formula & space group & theory & pressure coefficient dE_g/dp of the HSE06 bandgap [meV per GPa] & dE_g/d(ln V) (HSE06) [eV] \\
\hline
LiBC$_4$N$_4$ & P$\bar{4}$3m & HSE06, on r2SCAN's cells & -23 & 0.73 \\